Computed values

According to r2SCAN, the Cu_Co substitutional defect at the Σ11 (113) symmetric [1-10]-tilt grain boundary in fluorite CoSi2 (substituted for Co where the boundary is most open, one solute atom per 0.94 nm² of grain boundary) (remark: not checked against measurements) has a solute segregation energy, referenced to a substitutional site in bulk CoSi2 (negative values favour segregation) of 0.15 eV.